First-principles data

free pair of neutral yttrium and niobium atoms, lowest-energy state found, with respect to the isolated atoms; scalar-relativistic r²SCAN (remark: not checked against measurements); energy relative to the separated atoms at R = 0.3 Å 9821.2 eV; energy relative to the separated atoms at R = 0.4 Å 4666.7 eV; energy relative to the separated atoms at R = 0.45 Å 3343.0 eV; energy relative to the separated atoms at R = 0.5 Å 2385.0 eV; energy relative to the separated atoms at R = 0.6 Å 1312.3 eV; energy relative to the separated atoms at R = 0.7 Å 787.2 eV
an isolated pair of neutral Ar and Ag atoms, lowest electronic state found, relative to the separate atoms; scalar-relativistic MP2 (remark: not checked against measurements); energy relative to the separated atoms at R = 0.3 Å 5959.4 eV; energy relative to the separated atoms at R = 0.35 Å 4082.4 eV; energy relative to the separated atoms at R = 0.4 Å 2848.8 eV; energy relative to the separated atoms at R = 0.45 Å 2055.5 eV; energy relative to the separated atoms at R = 0.5 Å 1522.6 eV; energy relative to the separated atoms at R = 0.6 Å 890.0 eV
free pair of neutral silicon and bromine atoms, lowest-energy state found, with respect to the isolated atoms; scalar-relativistic PBE0 (remark: not checked against measurements); energy relative to the separated atoms at R = 1.8 Å -1.519 eV; energy relative to the separated atoms at R = 2 Å -3.419 eV
free pair of neutral lithium and selenium atoms, lowest-energy state found, with respect to the isolated atoms; scalar-relativistic ωB97M-V (remark: not checked against measurements); energy relative to the separated atoms at R = 0.8 Å 52.70 eV; energy relative to the separated atoms at R = 0.9 Å 34.39 eV; energy relative to the separated atoms at R = 1 Å 23.17 eV; energy relative to the separated atoms at R = 1.1 Å 15.60 eV; energy relative to the separated atoms at R = 1.2 Å 10.19 eV; energy relative to the separated atoms at R = 1.3 Å 6.265 eV
free pair of neutral titanium and strontium atoms, lowest-energy state found, with respect to the isolated atoms; scalar-relativistic LDA (remark: not checked against measurements); energy relative to the separated atoms at R = 1.2 Å 53.06 eV; energy relative to the separated atoms at R = 1.3 Å 34.66 eV; energy relative to the separated atoms at R = 1.4 Å 22.50 eV; energy relative to the separated atoms at R = 1.5 Å 14.39 eV; energy relative to the separated atoms at R = 1.6 Å 9.023 eV; energy relative to the separated atoms at R = 1.8 Å 3.299 eV
free pair of neutral copper and molybdenum atoms, lowest-energy state found, with respect to the isolated atoms; scalar-relativistic MP2 (remark: not checked against measurements); energy relative to the separated atoms at R = 0.7 Å 560.4 eV; energy relative to the separated atoms at R = 0.8 Å 320.9 eV; energy relative to the separated atoms at R = 0.9 Å 192.7 eV; energy relative to the separated atoms at R = 1.4 Å 18.30 eV; energy relative to the separated atoms at R = 1.8 Å 2.137 eV; energy relative to the separated atoms at R = 2 Å -0.074 eV
free pair of neutral oxygen and tin atoms, lowest-energy state found, with respect to the isolated atoms; scalar-relativistic CCSD(T) (remark: not checked against measurements); energy relative to the separated atoms at R = 0.2 Å 7500.5 eV; energy relative to the separated atoms at R = 0.25 Å 4631.6 eV; energy relative to the separated atoms at R = 0.3 Å 3035.5 eV; energy relative to the separated atoms at R = 0.35 Å 2102.8 eV; energy relative to the separated atoms at R = 0.4 Å 1517.3 eV; energy relative to the separated atoms at R = 0.45 Å 1113.0 eV
an isolated pair of neutral Mn and Zn atoms, lowest electronic state found, relative to the separate atoms; scalar-relativistic PBE0 (remark: not checked against measurements); energy relative to the separated atoms at R = 0.25 Å 8027.5 eV; energy relative to the separated atoms at R = 0.3 Å 5197.8 eV; energy relative to the separated atoms at R = 0.35 Å 3556.7 eV; energy relative to the separated atoms at R = 0.4 Å 2494.3 eV; energy relative to the separated atoms at R = 0.45 Å 1714.3 eV; energy relative to the separated atoms at R = 0.5 Å 1202.6 eV
free pair of neutral carbon and germanium atoms, lowest-energy state found, with respect to the isolated atoms; scalar-relativistic CCSD(T) (remark: not checked against measurements); energy relative to the separated atoms at R = 0.4 Å 787.0 eV; energy relative to the separated atoms at R = 0.45 Å 556.1 eV; energy relative to the separated atoms at R = 0.5 Å 399.2 eV; energy relative to the separated atoms at R = 0.6 Å 217.7 eV; energy relative to the separated atoms at R = 0.7 Å 126.7 eV; energy relative to the separated atoms at R = 0.8 Å 76.92 eV
free pair of neutral nitrogen and tellurium atoms, lowest-energy state found, with respect to the isolated atoms; scalar-relativistic LDA (remark: not checked against measurements); energy relative to the separated atoms at R = 0.15 Å 11819.4 eV; energy relative to the separated atoms at R = 0.2 Å 6835.3 eV; energy relative to the separated atoms at R = 0.25 Å 4227.5 eV; energy relative to the separated atoms at R = 0.3 Å 2776.5 eV; energy relative to the separated atoms at R = 0.35 Å 1928.0 eV; energy relative to the separated atoms at R = 0.4 Å 1394.5 eV
an isolated pair of neutral Ti and Ta atoms, lowest electronic state found, relative to the separate atoms; scalar-relativistic Hartree-Fock (remark: not checked against measurements; lacks spin-orbit coupling, which matters here); energy relative to the separated atoms at R = 1.6 Å 9.408 eV; energy relative to the separated atoms at R = 1.8 Å 4.886 eV; energy relative to the separated atoms at R = 2 Å 2.852 eV
free pair of neutral vanadium and xenon atoms, lowest-energy state found, with respect to the isolated atoms; scalar-relativistic PBE0 (remark: not checked against measurements); energy relative to the separated atoms at R = 1.3 Å 55.86 eV; energy relative to the separated atoms at R = 1.4 Å 38.66 eV; energy relative to the separated atoms at R = 1.5 Å 26.85 eV; energy relative to the separated atoms at R = 1.6 Å 18.62 eV; energy relative to the separated atoms at R = 1.8 Å 8.829 eV; energy relative to the separated atoms at R = 2 Å 4.063 eV